Compound, Space group, System, Method, Remark, Result
TaCaAs₂, R-3m, "Si(As) defect, site fraction 1/14", HSE06, -, density of states within about 0.4 eV of the Fermi energy 0.364 states/eV per atom
Sc3AsSe2, C2/m, "(010) surface, 5.7 Å film", PBEsol, -, calculated band gap 0.0 eV
GdP, Fm-3m, "(110) surface, 10.0 Å film", LDA, -, calculated band gap 0.0 eV
MnSrF₅, C2/c, -, r2SCAN, not the ground state, a-axis lattice constant 9.346 Å; length of lattice vector b 6.567 Å; cell length c 8.150 Å
L12 SnPt₃, -, "Pb(Sn) defect, site fraction 1/8", MACE-MPA-0 (machine-learned potential), -, substitutional energy 1.2 eV
TaZrSi, -, "film with its surfaces parallel to the (001) planes, film thickness ~7 Å, plane indexed on the ordered lattice, Nb replacing the outermost Zr atoms", HSE03+SOC, -, work function 3.8 eV
Pt₉Ti₂Ge, P4/mmm, "V(Ti)× defect, 24-atom supercell", MGGAC, -, density of states within about 0.4 eV of the Fermi energy 0.534 states/eV per atom
Bi₂SrS₆, P-31m, -, PBEsol, -, density of states within about 0.4 eV of the Fermi energy 0.639 states/eV per atom
Nb₄BaO₆, Cmmm, "C(O) defect (4-fold site), site fraction 1/18", PBEsol+DMFT, -, largest screened d-shell local moment in the paramagnetic phase 0.152 μB; max. d-shell μ_inst 1.603 μB
SnCuPd₄, C2/m, "(010) surface plane, 4.3 Å thick layer", MACE-MPA-0 (machine-learned potential), -, surface energy σ 1.3 J/m²
Ru₃GeSi₂, P4/mmm, "(110) surface plane, 8.3 Å thick layer", r2SCAN, -, density of states within about 0.2 eV of the Fermi energy 0.439 states/eV per atom
Ag₃MnS₄, I-42m, "(100) surface plane, 8.4 Å thick layer", r2SCAN, -, density of states within about 0.2 eV of the Fermi energy 0.364 states/eV per atom; DOS spin polarization near EF 83.06 %; maximum local spin moment 3.275 μB